LDA gives Al3 As1 Ga1 Sb3 [P3m1] a lowest zone-centre optic mode frequency (negative when imaginary) of 42.33 cm^-1.

PBEsol predicts that ordered GaP0.8Sb0.2 [R3m] (under 1.5 GPa) has a lowest zone-centre optic mode frequency (negative when imaginary) of 38.48 cm^-1.

HSE06 predicts that the Zr-Pd compound ZrPd3 [I4/mmm] has a lowest zone-centre optic mode frequency (negative when imaginary) of 134.4 cm^-1.

HSE06 predicts that Al1 In3 P3 Sb1 [Pmm2] has a lowest zone-centre optic mode frequency (negative when imaginary) of 64.08 cm^-1.

PBEsol gives the Mg-Li compound MgLi5 [P-62m] (keeping the MgSn5 lattice) a lowest zone-centre optic mode frequency (negative when imaginary) of 106.8 cm^-1.

PET-OMAD-S (machine-learned potential) gives the Ba-Au-Ga compound Ba2Au3Ga [Pmm2] a lowest zone-centre optic mode frequency (negative when imaginary) of 48.97 cm^-1.

r2SCAN predicts that calcium monophosphide [P-62m] has a lowest zone-centre optic mode frequency (negative when imaginary) of 147.8 cm^-1, a lattice thermal conductivity at 300 K, averaged over x, y and z of 8.391 W m⁻¹ K⁻¹, a κ_L (⊥ c, 300 K) of 8.318 W m⁻¹ K⁻¹, a lattice contribution to the c-axis thermal conductivity at 300 K of 8.535 W m⁻¹ K⁻¹ and a mean phonon thermal conductivity κ_ph at 300 K, excluding phonon-isotope scattering of 8.553 W m⁻¹ K⁻¹.

PET-OMat-S (machine-learned potential) gives L12 Mn3Ge a lowest zone-centre optic mode frequency (negative when imaginary) of 200.1 cm^-1.

r2SCAN gives the Fe-Co compound FeCo4 [R-3m] (keeping the IrCo4 lattice) a lowest zone-centre optic mode frequency (negative when imaginary) of 46.53 cm^-1.

r2SCAN gives the Sr-Li-Bi compound SrLiBi [P-6m2] a lowest zone-centre optic mode frequency (negative when imaginary) of 76.51 cm^-1.

PBEsol predicts that W2IrNi [Pmm2] (remark: doubtful: differences from other cells or methods may come from unequal k-meshes, smearings or other settings) has a lowest zone-centre optic mode frequency (negative when imaginary) of 94.51 cm^-1.

HSE06 predicts that Be1 Cd1 Hg1 S4 Zn1 [Pm] has a lowest zone-centre optic mode frequency (negative when imaginary) of 37.74 cm^-1.

PBEsol predicts that pentacopper silicide [P-62m] ([11-20] axis strained uniaxially by -3%) has a lowest zone-centre optic mode frequency (negative when imaginary) of 109.0 cm^-1.

LDA predicts that the Ti-Mn-Rh-Pb compound TiMnRhPb [F-43m] has a lowest zone-centre optic mode frequency (negative when imaginary) of 182.8 cm^-1.

PBEsol gives As1 Ca1 H1 Zn1 [R-3m] a lowest zone-centre optic mode frequency (negative when imaginary) of 77.39 cm^-1.

PBEsol predicts that the Ir-Al compound IrAl4 [R-3m] has a lowest zone-centre optic mode frequency (negative when imaginary) of 87.36 cm^-1.